Simulation summary

Pb3As2Te2S4 (R-3m) was studied in r2SCAN+rVV10 shifted to the HSE06 gap, where its computed blueshift of the absorption onset from the bandgap equals 0.22 eV, its direct absorption onset at α = 10 μm⁻¹ equals 1.53 eV, its direct absorption coefficient at 589 nm equals 49 per μm and its theoretical maximum power conversion efficiency of a 0.5 μm thick solar cell from direct absorption equals 17.2 %.